Simulation summary

With HSE06 on r2SCAN+rVV10 geometries, we obtain for a free-standing (100) film of 6 cation layers cut from antipolar orthorhombic (Pbca) Hf0.5Zr0.5O2 (indexed on a 10.0 × 5.2 × 5.1 Å cell, Hf and Zr in alternate planes, with 2 H2O taken up on each face per 27 Å² cell) (remark: not checked against measurements; sensitive to the arrangement of H; the k-mesh can miss a band edge) an ionization energy averaged over both surfaces of 8.07 eV, an Eea averaged over the two sides of 2.40 eV and a theoretical energy band gap (counting any surface states) of 5.7 eV.

Calculations on a vacuum-separated HfO2 (001) slab containing 6 cation planes and constructed from the tetragonal structure (space group P42/nmc) (indexed with a = 3.6 Å, b = 3.6 Å, c = 5.2 Å, O adatoms in a peroxo configuration, 1 per 25 Å² cell on each face) with HSE06 on r2SCAN+rVV10 geometries (remark: not checked against measurements; it may have no barrier to the lower form; only metastable; the k-mesh can miss a band edge) yield a higher of the two faces' vacuum levels minus the valence band edge energy of 8.36 eV, an E_vac − E_VBM at the surface with the lower E_vac of 8.25 eV, an EA (higher-vacuum-level surface) of 2.66 eV, an electron affinity Eea of the termination with the lower vacuum energy of 2.55 eV and a theoretical energy band gap (counting any surface states) of 5.7 eV.

Calculations on an isolated slab with 5 metal-atom layers built from bulk P21/c ZrO2 in the (-111) orientation (each face with 4 extra O in peroxide form per 44 Å² surface cell) with one-shot HSE06 on r2SCAN+rVV10 orbitals and geometries (remark: this method missed its lab check; the k-mesh can miss a band edge) yield an average bulk-referenced IP of the two surfaces of 9.54 eV.